Calculated properties

formula; symmetry; functional; magnetic moment [μB/atom]
Al5BO5; R3; r²SCAN; 0.00
CsInO2; P41212; r2SCAN+rVV10; 0.00
TiAl5; #65; r²SCAN; 0.00
GeAsSe; #52; r2SCAN+D4; 0.00